Formula	Case	Theory	Remark	¹⁷O C_Q [MHz]
low-density non-crystalline InGaZnO4 (mass density 5.53 g/cm³)	O atom (bonded to 1 In and 2 Ga; 3.58 Å from the defect) at interstitial H (charge -1; as a hydroxyl; nearest metals In at 2.5 Å, In at 2.7 Å, Zn at 2.7 Å, In at 2.7 Å and In at 2.9 Å)	LAK on r2SCAN geometries	such values missed their lab check; a learned potential made the glass; metals trap two of the electrons, and in HSE06 such forms are almost never as stable as charge +1; includes a lasting rearrangement of the glass	4.92